[r2SCAN] polar orthorhombic (Pca21) ZrO2 with Ce on 6.25% of the cation sites, clamped to the polar phase's (001) plane at +1% biaxial strain, in its own lowest orientation, one quasi-random Zr30Ce2O64 cell (remark: not checked against measurements): minimum pseudocubic lattice parameter = 5.073 angstrom, b_pc (a_pc ≤ b_pc ≤ c_pc) = 5.149 angstrom, longest edge of the pseudocubic cell = 5.358 angstrom
[PBEsol] tetragonal (P42/nmc) ZrO2 with Al on 6.25% of the cation sites, Ga on 6.25% of the cation sites and compensating vacancies on 3.12% of the O sites, stress-free, one quasi-random Zr28Al2Ga2O62 cell (remark: not checked against measurements; the tetragonal cell is distorted, and is tetragonal only on average): minimum pseudocubic lattice parameter = 5.042 angstrom, b_pc (a_pc ≤ b_pc ≤ c_pc) = 5.067 angstrom, longest edge of the pseudocubic cell = 5.160 angstrom
[LDA] In-doped monoclinic ZrO2 (P21/c) with In on 6.25% of cation sites and charge-compensating vacancies on 1.56% of O sites, stress-free, one quasi-random Zr30In2O63 cell (remark: not checked against measurements): minimum pseudocubic lattice parameter = 5.097 angstrom, b_pc (a_pc ≤ b_pc ≤ c_pc) = 5.177 angstrom, longest edge of the pseudocubic cell = 5.254 angstrom
[HSE06] Al-Ta co-doped m-Hf0.5Zr0.5O2 (P21/c), 12.5 cat% Al and 12.5 cat% Ta, stress-free, one quasi-random Hf12Zr12Al4Ta4O64 cell (remark: not checked against measurements): minimum pseudocubic lattice parameter = 5.071 angstrom, b_pc (a_pc ≤ b_pc ≤ c_pc) = 5.079 angstrom, longest edge of the pseudocubic cell = 5.302 angstrom